Calculated properties

* Pt<sub>3</sub>S<sub>2</sub>Se<sub>4</sub> [C2/m]: PBEsol formation energy -0.41 eV/atom
* Sb<sub>4</sub>Se<sub>3</sub>SI<sub>4</sub> [Pm]: RPBE calculated band gap 1.17 eV
* K<sub>2</sub>TaNbO<sub>6</sub> [Fm-3m]: PBEsol formation energy -2.70 eV/atom
* Ge5C3 [Cm]: rev-vdW-DF2 (remark: doubtful: it includes the strain energy of another functional's geometry) formation energy 0.65 eV/atom